Computed values

With DFT (PBEsol), we obtain for the band of the scissor of CH2 bonded to C and Si (one mode per cell) at the reacting site after the step O-H* + Si(nPr)Cl3 → O-Si(nPr)Cl2* + HCl on a-SiO₂ (4.1 OH/nm²) (1.5 nm² cell) (remark: not checked against measurements; one small patch, and a learned potential made the glass; the product may have lower forms) an IR intensity per cell with the field normal to the surface of 0.1 km/mol.
Calculations on the band of the Ge-Cl stretch of Cl bonded to Ge (one mode per cell) at the reacting site before the step SiCl2(g) + Cl* → SiCl3* (at a surface Ge atom next to Si) on (2×1) phase of Cl-covered Si(001) (2.4 nm² cell) with DFT (PBEsol) (remark: not checked against measurements) yield an IR intensity per cell with the field normal to the surface of 7.7 km/mol.